[RPBE] the fcc Cu(111) / CsCl-type IrAl(110) junction, listed from the bottom up, matched at 12:5 surface cells, strained by up to 1.7%, each crystal's close-packed rows turned from the last one's by 5° (remark: the same calculation in r2SCAN missed its lab check; an idealized interface): Cu/IrAl work of adhesion, Cu lower and IrAl upper = 2.43 J m⁻²
[r²SCAN] the coincidence interface of C54 TiSi2(001) with bcc Ta(110), matched at 6:15 surface cells, rotated by 10.7°, Ta strained by 1.6% and 0.2%, with a the shortest axis and c the longest (remark: this method missed its lab check; an idealized interface): W_ad = 3.99 J m⁻², interfacial work of separation, each face keeping its own interfacial atoms = 3.99 J m⁻²
[PBEsol] hcp Ru(0001) / Pnma Ru2Si(010) junction, bottom-to-top order, 12:2 surface-cell match, maximum strain 2.6%, 5° twist between close-packed rows of successive crystals (remark: the same calculation in r2SCAN missed its lab check; an idealized interface): Ru/Ru2Si work of adhesion, Ru lower and Ru2Si upper = 4.88 J m⁻²
[PBEsol] bcc Mo(110) / 7 atomic planes of Ta-terminated rock-salt TaN(111) / fcc Cu(111) junction, written from the bottom layer up, lattice-matched with 10:9:12 surface cells, strains up to 3.8%, close-packed rows misoriented by 0° at the lower interface and 29° at the upper (remark: the same calculation in r2SCAN missed its lab check; an idealized interface; a lower structure may exist): work of adhesion W_ad between the bottom Mo layer and the TaN = 6.13 J m⁻², thermodynamic work of adhesion, upper copper on TaN = 4.16 J m⁻²
[r²SCAN] the hcp Ru(0001) / 6 atomic planes of rock-salt TiN(001) / hcp Ru(0001) junction, listed from the bottom up, matched at 16:11:16 surface cells, strained by up to 2.1%, each crystal's close-packed rows turned from the last one's by 4° then 4° (remark: this method missed its lab check; an idealized interface; a lower structure may exist): thermodynamic work of adhesion, upper ruthenium on TiN = 2.15 J m⁻²
[RPBE] (110) BCC Ta/(111) FCC Cu stack, intermixed interface with ~25% of atoms randomly swapped between its two planes, lowest-energy of 3 small models, bottom crystal first, 10:14 matched surface cells, up to 1.6% strain, close-packed rows mutually rotated by 9° (remark: the same calculation in r2SCAN missed its lab check; the mixing is imposed, and needn't be stable): work of adhesion of copper on tantalum, including the energy of demixing = 2.32 J m⁻²
[PBEsol] the fcc Ir(111) / 4 atomic planes of rock-salt HfN(001) / fcc Ir(111) junction, listed from the bottom up, matched at 5:3:5 surface cells, strained by up to 2.7%, each crystal's close-packed rows turned from the last one's by 14° then 14°, the two leads aligned (remark: the same calculation in r2SCAN missed its lab check; an idealized interface): thermodynamic work of adhesion, upper iridium on HfN = 3.12 J m⁻²
[r²SCAN] the fcc Rh(111) / 7 atomic planes of bcc W(110) / fcc Rh(111) junction, listed from the bottom up, matched at 6:5:6 surface cells, strained by up to 2.6%, each crystal's close-packed rows turned from the last one's by 19° then 19°, the two leads twinned (remark: this method missed its lab check; an idealized interface; it has moments that may be an artifact): adhesion energy per unit area between the W and the upper Rh = 5.26 J m⁻²
[RPBE] bcc Mo(110) / Ti-terminated C49 TiSi2(010) junction, bottom-to-top order, commensurate at 9:5 surface unit cells, ≤1.5% strain, close-packed directions aligned (remark: the same calculation in r2SCAN missed its lab check; an idealized interface): Mo/TiSi2 work of adhesion, Mo lower and TiSi2 upper = 3.40 J m⁻²
[r²SCAN] the hcp Ru(0001) / AlAu2-terminated P21/m AuAl(101) junction, listed from the bottom up, matched at 10:2 surface cells, strained by up to 2.7%, each crystal's close-packed rows turned from the last one's by 8° (remark: this method missed its lab check; an idealized interface): Ru/AuAl work of adhesion, Ru lower and AuAl upper = 3.20 J m⁻²
[r²SCAN] the coincidence interface of Si-terminated CoSi2(111) with two sheets of graphene, matched at 3:7 surface cells, rotated by 10.9°, graphene strained by 0.1% and 0.1% (remark: this method missed its lab check; an idealized interface): W_ad = 0.09 J m⁻²
[RPBE] the fcc Al(111) / C11b WSi2(110) junction, listed from the bottom up, matched at 7:3 surface cells, strained by up to 2.6%, each crystal's close-packed rows turned from the last one's by 19° (remark: the same calculation in r2SCAN missed its lab check; an idealized interface): Al/WSi2 work of adhesion, Al lower and WSi2 upper = 2.10 J m⁻²